At the DFT-r2SCAN level, the (010) surface of ScRh6Ga5 (Cmmm) (19.2 Å film) shows a surface energy of 1.52 J/m2.

At the r2SCAN+D4 level, CuInGa4Se8 (#111) shows a theoretical widest gap near the Fermi level of 0.744 eV and a theoretical gap between filled and empty levels of 0.744 eV.

At the DFT-PBEsol level, a (11-20) film of SrHgO2 (about 12 Å thick, with Mg for the outermost Hg) shows an ionization energy of 4.39 eV.

At the DFT-HSE06 level, an I dopant on a Br site (I_Br) in BaHOBr (#62) (1-in-8 replacement) shows a theoretical widest gap near the Fermi level of 5.489 eV and a theoretical gap between filled and empty levels of 5.489 eV.

According to TM, an Ir dopant on a Si site (Ir_Si) (10-fold site) in Nb5Si3 (pentaniobium trisilicide) (#69) (1-in-12 replacement) has a density of states within about 0.4 eV of the Fermi level of 0.464 states/eV per atom.

According to DFT-r2SCAN, the CaTiN2 (100) surface (#59) (t_film = 5.4 Å) has an ionization energy of 3.73 eV.

At the DFT-r2SCAN level, a sheet of HfZr2Se2Te4 (Cm) (1 layer) shows an ionization energy of 4.93 eV.

According to MS1, B2 TiCo (#221) has a density of states within about 0.4 eV of the Fermi level of 0.597 states/eV per atom, a spin polarisation near the Fermi level of 53.83 % and a largest spin moment on one atom of 1.370 μB.

According to DFT-r2SCAN, the HgSnBi2 (110) surface (#225) (t_film = 5.4 Å) has a theoretical band gap of 0.00 eV.

According to r2SCAN+rVV10, a Se dopant on a F site (Se_F) in K3H2F (#71) (1-in-5 replacement) has a substitution energy of 5.30 eV.

According to DFT-r2SCAN, the SrPtZn (010) surface (#62) (t_film = 8.9 Å) has a work function of 3.08 eV.

At the BEEF-vdW level, the CdHgSSe (100) surface (#31) (t_film = 4.2 Å) shows a theoretical band gap of 1.77 eV.

At the DFT-r2SCAN level, a Zn dopant on an In site (Zn_In) (site 1 of 2) in ThIn2PbTe4 (#10) (1-in-8 replacement) shows a lattice constant a of 7.951 Å, a lattice constant b of 4.548 Å, a lattice constant c of 8.291 Å, a mean distance from the doped site to its 6 nearest neighbours of 3.402 Å and a change in volume per atom of -1.887 %.

According to DFT-PBEsol, Pd substituting for Te in γ-TeO2 (P212121) (25% Pd) has a theoretical widest gap near the Fermi level of 1.401 eV and a theoretical gap between filled and empty levels of 0.000 eV. Experiment gives undoped TeO2 (P41212) an optical gap of 3.5 eV.

According to DFT-PBEsol, Li substituting for V in ZnV2O4 (I41/amd) (1 in 8) has a density of states within about 0.4 eV of the Fermi level of 0.400 states/eV per atom, a spin polarisation near the Fermi level of 53.42 %, a net spin moment of the cell of 3.95 μB and a largest spin moment on one atom of 1.498 μB.

According to DFT-r2SCAN, the SrCo2Ga2 (100) surface (#139) (t_film = 4.1 Å) has a mean distance to the nearest neighbour of 2.468 Å, a distance between the film's outermost nuclei of 2.696 Å and a shortest distance between two atoms of 2.326 Å.

According to r2SCAN+rVV10, N substituting for O (site 1 of 4) in Ba2SrCr2O8 (R3m) (1 in 16) has a density of states within about 0.4 eV of the Fermi level of 0.299 states/eV per atom, a spin polarisation near the Fermi level of 98.69 %, a net spin moment of the cell of 3 μB and a largest spin moment on one atom of 0.951 μB.

According to DFT-r2SCAN, a thin (110)-oriented layer of CdSiSb2 (slab thickness of about 9 Å, indexed in the ordered cell, Sb atoms nearest the surface replaced with P) has an electron affinity of 4.49 eV.

At the rVV10 level, an atomically thin sheet of PbSnSe2 (#160) (4 layers thick) shows a cleavage energy of 1.25 J/m2.

According to DFT-HSE06, the Fe3Ni2 (001) surface (#53) (t_film = 11.3 Å) has a work function of 4.42 eV.

At the DFT-HSE06 level, a Bi dopant on a Co site (Bi_Co) in double perovskite La2CoPtO6 (1-in-4 replacement) shows a net spin moment of the cell of 8 μB and a largest spin moment on one atom of 2.668 μB.

According to PBEsol+DMFT, CsVS2 (#15) has a largest lasting moment of a d shell in the paramagnet of 0.839 μB, a largest instantaneous moment of a d shell of 1.851 μB and a mass enhancement of the quasiparticles of 2.090.

At the DFT-HSE06 level, the Ni3AgSn3 (010) surface (#8) (t_film = 10.2 Å) shows a theoretical band gap of 0.00 eV.

According to BEEF-vdW, a (110) film of Sr3CaZn2 (about 8 Å thick) has a density of states within about 0.2 eV of the Fermi level of 0.963 states/eV per atom.